First-principles data

Calculations on a (20-1) slab of manganese tantalum telluride (MnTa₂Te₆) (No. 12) (outermost layer Te, subsurface 2 Te) with r2SCAN+rVV10 yield an outward relaxation of surface Te atoms relative to the slab center of -0.01 angstrom.
Calculations on a (100) slab of LaPd₂Al₂ intermetallic (No. 129) (outermost layer LaPd₂Al₂, subsurface LaPd₂Al₂) with r²SCAN yield an outward relaxation of surface La atoms relative to the slab center of -0.19 angstrom.
With r2SCAN+U, we obtain for a (110) slab of rubidium manganese oxide (Rb₂Mn₃O₄) (No. 15) (outermost layer Rb, subsurface O) an outward relaxation of surface Rb atoms relative to the slab center of -0.09 angstrom.
With r²SCAN, we obtain for the (001) surface of AlTi2O5 (Cmcm) (ending in half a plane of AlO over O) an outward relaxation of surface Al atoms relative to the slab center of -0.26 angstrom and an outward relaxation of surface O atoms relative to the slab center of 0.02 angstrom.
Calculations on a (001) slab of Sr₃In₄Pb intermetallic (No. 63) (outermost layer half a layer of SrPb, subsurface Sr) with r²SCAN yield an outward relaxation of surface Sr atoms relative to the slab center of -0.05 angstrom and an outward relaxation of surface Pb atoms relative to the slab center of -0.11 angstrom.
Calculations on a (110) slab of strontium arsenide (SrAs₃) (No. 12) (outermost layer As, subsurface Sr) with r2SCAN+rVV10 yield an outward relaxation of surface As atoms relative to the slab center of -0.09 angstrom.
With r²SCAN, we obtain for a (11-20) slab of Cs₃B₆H₁₂Se₄Br (No. 186) (outermost layer Cs, subsurface 2 H and B₂H₂Se) an outward relaxation of surface Cs atoms relative to the slab center of -0.59 angstrom.
With r2SCAN+rVV10, we obtain for the (100) surface of Hg2CdTeSe2 (Cmc21) (ending in HgSe over CdTe) an outward relaxation of surface Se atoms relative to the slab center of 0.11 angstrom and an outward relaxation of surface Hg atoms relative to the slab center of -0.52 angstrom.
With r²SCAN, we obtain for the (100) surface of Nd2Ni2In (P4/mbm) (ending in Nd over Ni) an outward relaxation of surface Nd atoms relative to the slab center of -0.09 angstrom.
Calculations on a (110) slab of yttrium gold antimonide (Y₃Au₃Sb₄) (No. 220) (outermost layer half a layer of Sb, subsurface YAu) with r²SCAN yield an outward relaxation of surface Sb atoms relative to the slab center of 0.09 angstrom.
With r²SCAN, we obtain for a (011) slab of Sc₃SeS₂ (No. 71) (outermost layer half a layer of Se, subsurface Sc) an outward relaxation of surface Se atoms relative to the slab center of 0.12 angstrom.
Calculations on a (100) slab of Fe₃Sr₂O₃Se₂ (No. 55) (outermost layer Fe, subsurface O) with r²SCAN yield an outward relaxation of surface Fe atoms relative to the slab center of -0.42 angstrom.
With r²SCAN, we obtain for the (101) surface of BaCuTeF (P4/nmm) (ending in Te over CuF) an outward relaxation of surface Te atoms relative to the slab center of 0.05 angstrom.
Calculations on a (100) slab of orthorhombic GaFeO₃ (outermost layer O (out of 3 O), subsurface 2 O (out of 3 O) and Fe₂Ga₂O₃) with r2SCAN+U yield an outward relaxation of surface O atoms relative to the slab center of 0.11 angstrom.
Calculations on a (10-2) slab of Zn₂BO₄H (No. 4) (outermost layer ZnO, subsurface Zn) with r²SCAN yield an outward relaxation of surface Zn atoms relative to the slab center of -0.48 angstrom and an outward relaxation of surface O atoms relative to the slab center of -0.30 angstrom.
Calculations on a (010) slab of BaSbO₂Cl (No. 63) (outermost layer half a layer of Cl, subsurface Ba) with r²SCAN yield an outward relaxation of surface Cl atoms relative to the slab center of -0.32 angstrom.
With r2SCAN+rVV10, we obtain for a (10-10) slab of lithium barium antimonide (LiBaSb) (No. 194) (outermost layer half a layer of Ba, subsurface LiSb) an outward relaxation of surface Ba atoms relative to the slab center of -0.74 angstrom.
With r²SCAN, we obtain for a (11-20) slab of In₆Bi intermetallic (No. 148) (outermost layer half a layer of Bi, subsurface In) an outward relaxation of surface Bi atoms relative to the slab center of -0.52 angstrom.
Calculations on a (10-10) slab of magnesium indium nitride (Mg₂InN) (No. 194) (outermost layer In (out of Mg₂In), subsurface 2 Mg (out of Mg₂In) and 2 N) with r²SCAN yield an outward relaxation of surface In atoms relative to the slab center of -0.31 angstrom.
With r2SCAN+rVV10, we obtain for a (001) slab of C₆H₆Cl₂FeN₂S₂ (No. 15) (outermost layer S, subsurface H) an outward relaxation of surface S atoms relative to the slab center of 0.05 angstrom.
With r2SCAN+U, we obtain for a (010) slab of barium manganese iron fluoride (BaMnFeF₇) (No. 14) (outermost layer F, subsurface F) an outward relaxation of surface F atoms relative to the slab center of -0.10 angstrom.
Calculations on a (11-20) slab of Ga₄HgAs₄Se (No. 160) (outermost layer Ga4HgAs4Se, subsurface Ga4HgAs4Se) with r2SCAN+rVV10 yield an outward relaxation of surface Ga atoms relative to the slab center of -0.49 angstrom, an outward relaxation of surface As atoms relative to the slab center of 0.20 angstrom, an outward relaxation of surface Hg atoms relative to the slab center of -0.24 angstrom and an outward relaxation of surface Se atoms relative to the slab center of 0.51 angstrom.
With r²SCAN, we obtain for the (01-12) surface of Ba3Sc4O9 (R-3) (ending in half a plane of BaO over O) an outward relaxation of surface O atoms relative to the slab center of 0.06 angstrom and an outward relaxation of surface Ba atoms relative to the slab center of -0.20 angstrom.
Calculations on a (011) slab of green phase CuY₂BaO₅ (outermost layer Cu, subsurface 2 O) with r²SCAN yield an outward relaxation of surface Cu atoms relative to the slab center of -0.62 angstrom.